- monoclinic Al2Se3S2 (Cm, monoclinic): r²SCAN bulk modulus 23 GPa
- hexagonal GaTa3C2 (P6_3/mmc, hexagonal): PET-OMAD-S (machine-learned potential) bulk modulus 213 GPa
- monoclinic W2ZrNbC4 (P2/m, monoclinic): GGA-PBEsol bulk modulus 333 GPa
- trigonal PdCsO6Br (P312, trigonal), using the CsPdO6I cell parameters: SevenNet-l3i5 (machine-learned potential) bulk modulus 36 GPa
- orthorhombic ordered AlSb0.875As0.125 (Fmm2, orthorhombic): GGA-PBEsol bulk modulus 56 GPa
- monoclinic SnCdAg2STe3 (Cc, monoclinic): GGA-PBEsol bulk modulus 45 GPa
- cubic Cu3Li (Pm-3m, cubic): rev-vdW-DF2 bulk modulus 97 GPa
- tetragonal Zn2SiTe4 (I-42m, tetragonal): GGA-PBEsol bulk modulus 33 GPa
- tetragonal Cu3AgPd2 (I4/mmm, tetragonal): GGA-PBEsol bulk modulus 169 GPa
- orthorhombic AgSrAs (Immm, orthorhombic): GGA-PBEsol bulk modulus 54 GPa
- tetragonal TlPd5Sb (P4/mmm, tetragonal): PET-OMAD-S (machine-learned potential) bulk modulus 147 GPa
- trigonal InB2NSb2 (P3m1, trigonal), using the GaB2NSb2 cell parameters: PET-MAD-S 1.6 (machine-learned potential) bulk modulus 141 GPa